Calculated properties

the 3C-SiC (110)/Be interface was studied in r2SCAN, where its interfacial energy equals 2.60 J m⁻². Within r2SCAN, the GaN (10-10)/C49-TiSi2 interface is found to have an interfacial energy of 1.42 J m⁻². Within r2SCAN, the Ge (001)/Ti5Ge3 interface is found to have an interfacial energy of 0.96 J m⁻². In on InAlP2(001) was studied in r2SCAN, where its interfacial energy equals 0.41 J m⁻². VSb2 on In2AsP(001) was studied in r2SCAN, where its interfacial energy equals 0.64 J m⁻². the Si (110)/IrSn interface was studied in r2SCAN, where its interfacial energy equals -0.45 J m⁻². Within r2SCAN, the c-BN (001)/Fe3Si interface is found to have an interfacial energy of 4.69 J m⁻². the ZnO (000-1)/LaNi3 interface was studied in r2SCAN, where its interfacial energy equals -3.50 J m⁻².